First-principles data

formula  symmetry  case  theory  result
Au3Pd12Mo  P4/mmm  Ni replacing Au (Ni(Au)) (site 2 of 2), substituted fraction x = 1/6  WC  density of states within about 0.4 eV of the Fermi level 1.173 states/eV per atom; spin polarisation near the Fermi level -8.10 %; largest spin moment on one atom 0.758 μB
SrBa  P6_3/mmc  neutral vacancy on the Ba sublattice (V(Ba)), 36-atom host supercell  HSE  density of states within about 0.4 eV of the Fermi level 1.262 states/eV per atom
Sn3Si3C4Ge2  Cm  neutral Ge-on-Sn antisite (next to 4 C), 36-atom cell  r2SCAN+rVV10  density of states within about 0.4 eV of the Fermi level 0.140 states/eV per atom
Sc2C  P-3m1  Cd substituting for Sc, 1 in 18  HSE  density of states within about 0.4 eV of the Fermi level 0.477 states/eV per atom